Calculated properties

Calculations on Pb4SSeTe2 [Pmmm] with HSE06 yield a calculated energy gap of 0.48 eV. Calculations on Na2AlH5 [P4/mmm] (+3.6% biaxial strain in the (110) plane, other dimensions held) with HSE06 yield a calculated energy gap of 2.83 eV. Calculations on Na3InCl6 [R3] with HSE06 yield a calculated energy gap of 5.09 eV. Calculations on Pt8Cu [I4/mmm] with HSE06 yield a calculated energy gap of 0.00 eV.